Simulation summary

According to LDA, Zn2AgZr in Fm-3m, cubic (remark: without LO-TO splitting) has a highest zone-center phonon of 232 cm⁻¹. At the PET-OMat-S (machine-learned potential) level, Ga2IrSc in Cmcm, orthorhombic (+3% uniaxial strain along [010]) (remark: without LO-TO splitting) shows a highest zone-center phonon of 227 cm⁻¹. At the PET-OMat-S (machine-learned potential) level, RuCuCaGe2 in I-4m2, tetragonal (remark: without LO-TO splitting) shows a highest zone-center phonon of 246 cm⁻¹. At the r²SCAN level, Al3GaIn2P6 in C222, orthorhombic (remark: without LO-TO splitting) shows a highest zone-center phonon of 436 cm⁻¹. According to HSE06, aluminum orthovanadate (AlVO4) in F-43m, cubic (+2% biaxial strain in the (001) plane) (remark: without LO-TO splitting) has a highest zone-center phonon of 1065 cm⁻¹. At the r²SCAN level, NaKCsAs in P-3m1, trigonal (remark: without LO-TO splitting) shows a highest zone-center phonon of 156 cm⁻¹. At the r²SCAN level, AlAgSiSe4 in I-4, tetragonal (+2% uniaxial strain along [001], other dimensions held) (remark: without LO-TO splitting) shows a highest zone-center phonon of 411 cm⁻¹. According to HSE06+D3(BJ), PtSnTiS6 in P3m1, trigonal (remark: without LO-TO splitting) has a highest zone-center phonon of 398 cm⁻¹.